{"compound": "CuMgSe4O10", "space_group": "No. 2", "method": "r2SCAN+U+rVV10", "cell volume per atom [Å^3/atom]": 13.5}
{"compound": "BeSnO3", "space_group": "No. 167", "method": "DFT-r2SCAN", "cell volume per atom [Å^3/atom]": 10.1}
{"compound": "Ni4Si", "space_group": "No. 87", "method": "DFT-r2SCAN", "ΔHf [eV/atom]": -0.29}
{"compound": "Ho2MgGeO6", "space_group": "Pca21", "method": "DFT-HSE06", "remark": "4f levels left out", "calculated Eg^dir [eV]": 4.96}
{"compound": "Sr3Pt2", "space_group": "R-3", "method": "r2SCAN+rVV10", "average energy of a set of vacancies [eV]": 0.85}
{"compound": "Co3Au2Al4", "space_group": "No. 139", "method": "DFT-r2SCAN", "highest magnetic moment on any atom [μ_B]": 0.89, "μ0M [T]": 0.10, "absolute DOS spin polarization at EF [%]": 17}
{"compound": "B2AsP", "space_group": "No. 156", "method": "r2SCAN+rVV10", "shear modulus μ [GPa]": 155, "elastic modulus [GPa]": 350}
{"compound": "orthorhombic DyAlO3", "method": "GW (G0W0@r2SCAN)", "remark": "4f levels left out", "calculated energy gap [eV]": 8.57}